First-principles data

| Compound | Symmetry | Theory | Lowest optical-branch frequency at the BZ center (negative for an imaginary mode) [1/cm] |
|---|---|---|---|
| Ca₂AuZn₂ | Immm | PET-OMat-S (machine-learned potential) | 40.63 |